DFT results

SrMgPt4 in F-43m
functional: r2SCAN
N(EF): 1.11 per eV per atom

tetragonal Al1 Cu4 in I4/m
functional: r2SCAN
N(EF): 0.28 per eV per atom

antiperovskite Ni3CdN
functional: r2SCAN
N(EF): 0.50 per eV per atom

MnH2Te2 in C2/m
functional: r2SCAN+rVV10
N(EF): 0.22 per eV per atom